First-principles data

## Σ3 (112)[1-10] symmetric tilt grain boundary of CsCl-structured RuAl with substitutional Mn on Ru sites, 1.15 solute atoms/nm²
r²SCAN results
remark: not checked against measurements
segregation energy at the most favourable site relative to the corresponding bulk RuAl site, negative if bound: -0.29 eV